Simulation summary

Calculations on a neutral Pt-site vacancy (5-fold site) in triclinic Sr3Pt4Ga7 (space group #2) (28-atom supercell, elemental reference states) with HSE06 hybrid DFT (remark: doubtful: it includes the strain energy of another functional's geometry) yield an energy of formation of 2.5 eV. With r2SCAN meta-GGA, we obtain for a neutral Zn vacancy (site 1 of 3) in MgZnO2 (space group Pmm2) (32-atom cell, from the pure elements) an energy of formation of 6.3 eV. Calculations on a neutral In-site vacancy in rhombohedral ordered In0.5Ga0.5MnO3 (space group #146) (40-atom supercell, elemental reference states) with DFT (PBEsol) yield an energy of formation of 2.1 eV. Calculations on a neutral Y-site vacancy in trigonal Y3IrRhPtZn3 (space group #143) (27-atom supercell, elemental reference states) with MS1 (remark: doubtful: it includes the strain energy of another functional's geometry) yield an energy of formation of 4.1 eV. Calculations on a neutral Al-on-Zn antisite in Mg5Zn4Al4 (space group P-1) (26-atom cell, from the pure elements) with optB88-vdW (remark: doubtful: it includes the strain energy of another functional's geometry) yield an energy of formation of 0.3 eV. With HSE06 hybrid DFT, we obtain for a neutral Al-on-Ga antisite defect (site 1 of 3) in monoclinic Ga3Al3N5P (space group #8) (36-atom supercell, elemental reference states) (remark: doubtful: it includes the strain energy of another functional's geometry) an energy of formation of -1.4 eV. With HSE06 hybrid DFT, we obtain for a neutral Cr-site vacancy in orthorhombic CrZr2TaC4 (space group #65) (32-atom supercell, elemental reference states) (remark: doubtful: it includes the strain energy of another functional's geometry) an energy of formation of 5.9 eV. With r2SCAN+rVV10, we obtain for a neutral Rh-site vacancy in orthorhombic LaRhGe2 (space group #63) (32-atom supercell, elemental reference states) (remark: doubtful: it includes the strain energy of another functional's geometry) an energy of formation of 2.1 eV. Calculations on a neutral Ag vacancy in Ba4PtAg2 (space group P-1) (35-atom cell, from the pure elements) with DFT (PBEsol) yield an energy of formation of 0.5 eV. Calculations on a neutral Mo-on-Sn antisite in V3Mo3Sn2 (space group R32) (32-atom cell, from the pure elements) with mBEEF (remark: doubtful: it includes the strain energy of another functional's geometry) yield an energy of formation of 0.7 eV. With DFT-LDA, we obtain for a neutral Ti vacancy (site 1 of 2) in CaTi4O8 (space group R-3m) (26-atom cell, from the pure elements) (remark: doubtful: it includes the strain energy of another functional's geometry) an energy of formation of 7.8 eV. With HSE06 hybrid DFT, we obtain for a neutral Hg-site vacancy in orthorhombic CsRbHgSn (space group #38) (32-atom supercell, elemental reference states) (remark: doubtful: it includes the strain energy of another functional's geometry) an energy of formation of 1.4 eV. With r2SCAN+SOC, we obtain for a neutral Zn-site vacancy (site 3 of 6) in monoclinic Zn6SeTe5 (space group #8) (36-atom supercell, elemental reference states) (remark: doubtful: it includes the strain energy of another functional's geometry) an energy of formation of 2.4 eV. With HSE06 hybrid DFT, we obtain for a neutral Si-site vacancy (next to 4 Si, 2 Ta and 2 Ti) in orthorhombic ordered Zr0.5Ti0.5TaSi4 (space group #38) (36-atom supercell, elemental reference states) (remark: doubtful: it includes the strain energy of another functional's geometry) an energy of formation of 0.5 eV. Calculations on a neutral Ni vacancy (next to 6 Ir and 6 Ni) in Ir4Ni5 (space group I4/mmm) (27-atom cell, Ni-rich) with r2SCAN meta-GGA yield an energy of formation of 1.5 eV. Calculations on a neutral Pd vacancy (site 3 of 5) in HfPd14Al (space group P4/mmm) (32-atom cell, from the pure elements) with HSE06 hybrid DFT (remark: doubtful: it includes the strain energy of another functional's geometry) yield an energy of formation of 1.6 eV. With HSE06 hybrid DFT, we obtain for a neutral O self-interstitial in rhombohedral SnSiO3 (space group #148) (30-atom supercell, elemental reference states) (remark: doubtful: it includes the strain energy of another functional's geometry) an energy of formation of -0.7 eV. Calculations on a neutral In-on-Cu antisite in IrCuIn4 (space group P4/mmm) (24-atom cell, from the pure elements) with HSE06 hybrid DFT (remark: doubtful: it includes the strain energy of another functional's geometry) yield an energy of formation of 0.7 eV. Calculations on a neutral I-site vacancy in rhombohedral LaF2I (space group #166) (32-atom supercell, elemental reference states) with HSE06+D3(BJ) (remark: doubtful: it includes the strain energy of another functional's geometry) yield an energy of formation of 4.3 eV. Calculations on a neutral O self-interstitial in triclinic HFeO2 (space group #1) (32-atom supercell, elemental reference states) with r2SCAN+rVV10 yield an energy of formation of 1.7 eV. With rev-vdW-DF2, we obtain for a neutral In vacancy (4-fold site) in BaPtPdIn2 (space group P4/nmm) (30-atom cell, from the pure elements) (remark: doubtful: it includes the strain energy of another functional's geometry) an energy of formation of 1.8 eV. With HSE06 hybrid DFT, we obtain for a neutral Al vacancy (site 1 of 2) in Ga4Al3Sb7 (space group P1) (28-atom cell, from the pure elements) (remark: doubtful: it includes the strain energy of another functional's geometry) an energy of formation of 3.2 eV. With DFT (PBEsol), we obtain for a neutral Te-site vacancy (site 2 of 6) in trigonal TiMoSeTe3 (space group #156) (36-atom supercell, elemental reference states) (remark: doubtful: it includes the strain energy of another functional's geometry) an energy of formation of 0.2 eV. Calculations on a neutral Al vacancy in Ti3AlC (space group Cmcm) (30-atom cell, from the pure elements) with DFT-LDA (remark: doubtful: it includes the strain energy of another functional's geometry) yield an energy of formation of 3.2 eV.